{"formula": "Si(100)-(2×1), with one H on each dimer atom", "case": "band of the Si-H stretch of SiH bonded to three Si (4 modes per cell) at the reacting site before the step Si-H* + RuCp2 → Si-Ru(C5H5)* + CpH, 1.2 nm² cell", "xc": "r²SCAN+rVV10", "harmonic wave number of the lowest-energy mode in the band [1/cm]": 2154, "highest harmonic frequency in the band [1/cm]": 2160, "ν̃_harm (E ⊥ surface) [1/cm]": 2160, "ν̃_harm for in-plane polarised light [1/cm]": 2155}
{"formula": "α-cristobalite SiO2(101) with 4.9 single silanols per nm²", "case": "band of the O-H stretch of hydrogen-bonded OH bonded to Si (2 modes per cell) at the reacting site before the step Hf-O-H* + HfCl4 → Hf-O-HfCl3* + HCl (earlier: HfCl4 binds at O-H and loses Cl as HCl, then H2O replaces the grafted group's Cl with OH, releasing HCl (three times)), 1.6 nm² cell", "xc": "r²SCAN+rVV10", "remark": "such values missed their lab check in r2SCAN+rVV10", "harmonic wave number of the lowest-energy mode in the band [1/cm]": 3330, "highest harmonic frequency in the band [1/cm]": 3359, "ν̃_harm (E ⊥ surface) [1/cm]": 3355, "ν̃_harm for in-plane polarised light [1/cm]": 3336}